compound	space group	case	functional	result
cubic V3Al2C (1 0 0) surface	P4132, no. 213	-	r2SCAN	WF 4.11 eV
orthorhombic Cs2MgSiO4	Cmc21, no. 36	-	r²SCAN+U	elastic shear modulus 14 GPa; Young's modulus 37 GPa
tetragonal Mg2MnIr5B2 (1 0 0) surface	P4/mbm, no. 127	-	RPBE	E_ads(H) from RPBE -0.85 eV; E_ads(N) from RPBE -0.20 eV; RPBE adsorption energy of H relative to that of N -0.65 eV
La2Rh3Ga	R-3m	(01-12) surface	r2SCAN	E_surf 1.21 J/m2
orthorhombic CuC2N3 (1 1 0) surface	Cmcm, no. 63	-	the study of adsorption in HSE06 (starting from r²SCAN+rVV10's structures)	HSE06 adsorption energy of H 0.66 eV
cubic CoGe53	F-43m, no. 216	-	r2SCAN	cell volume per atom 22.7 Å3/atom
orthorhombic MgNiSiO4	Pnma, no. 62	-	r²SCAN+U	cell volume per atom 10.2 Å3/atom
tetragonal Mn6AgGeN2	P4/mmm, no. 123	-	r2SCAN	calculated density 6.89 g/cm^3; E_compound − E_competing phases 7 meV per atom; cohesion energy 3.92 eV per atom; total DOS at the Fermi energy 0.43 per eV per atom
hexagonal Al2C	P63/mmc, no. 194	-	r2SCAN	calculated density 2.79 g/cm^3; E_compound − E_competing phases 99 meV per atom; cohesion energy 5.01 eV per atom
triclinic Y4Zr3O12	P-1, no. 2	-	HSE06	magnetic moment 0.00 μB/atom
orthorhombic Ba3TaAs3O	Pnma, no. 62	Rh_Ta	r²SCAN+rVV10, against HSE06's band edges	donor ionisation energy (E_C − E_D) 1.40 eV; defect acceptor level above the valence band edge 0.28 eV; depth of the deepest CTL from the closest band edge 0.59 eV; defect-related photoluminescence (PL) peak energy 0.79 eV; classical carrier capture barrier ΔE_b 0.61 eV
fergusonite TbTaO4	-	-	r2SCAN	formation enthalpy -3.57 eV per atom